compound & space group & theory & result \\
\hline
BiZn₁₂ & I4/mmm, no. 139 & r²SCAN & unscreened Drude plasma frequency ħω_p 6.83 eV; smallest principal Drude plasma energy ħω_p 6.71 eV; lowest plasmon excitation energy 12.12 eV; plasmonic quality factor −ε1/ε2 at 633 nm 1.4; solar absorptance of an opaque sample 14 %; visible light transmittance of a 10 nm film 10 % \\
KPdSb₂ & R3m, no. 160 & r2SCAN+rVV10 & unscreened Drude plasma frequency ħω_p 3.56 eV; smallest principal Drude plasma energy ħω_p 1.26 eV; lowest plasmon excitation energy 12.45 eV; solar absorptance of an opaque sample 53 %; visible light transmittance of a 10 nm film 34 %; width of the hyperbolic region 0.10 eV \\